DFT results

decomposition of COOH* into CO* + OH* on the Si-terminated (021) facet of TiSi2 in the C49 structure (cell axes a < c < b) by r2SCAN+rVV10//rev-vdW-DF2 (remark: not checked against measurements) -> energy of reaction with all species adsorbed separately -0.77 eV
borophosphosilicate glass (Si28B6P4O75, B:P:Si = 3:2:14), reaction P=O + HF → P(F)-OH of one molecule with one P=O bond, for one 1.45 Å bond taken as typical, with the attacked P fourfold coordinated by O at 1.45, 1.54, 1.57 and 1.60 Å and the doubly bonded O 1-fold coordinated by P by PBE0-D3(BJ) on r2SCAN+rVV10 geometries (remark: the same calculation in r2SCAN+rVV10 missed its lab check on reaction energies; the glass is a bond-switching model) -> reaction energy relative to the gas-phase molecule and the pristine glass (negative = exothermic) -0.07 eV
dissociation of adsorbed MoH2 into adsorbed MoH and H on Mo(111) by optB88-vdW//rev-vdW-DF2 (remark: this method puts whole depositions too far uphill) -> energy of reaction with all species adsorbed separately 0.12 eV
amorphous SiO2 with 4.1 OH per nm², carrying the product of O-H* + Mo(cht)(CO)3 → O-Mo(CO)3(cht·H)*, reaction Mo(CO)3(cht·H)* + H2 → MoH(CO)3(cht·H)* + H* (with that H on an atom that held the fragment), A = 1.45 nm² per cell by optB88-vdW//r2SCAN+rVV10 (remark: not checked against measurements; a product has no bond to the surface, and might desorb; one patch of a glass that a learned potential made; other bonds change too; the reference surface relaxed to a lower form; the slab has a lower form) -> adsorbed-product state energy with respect to the isolated reactants 0.25 eV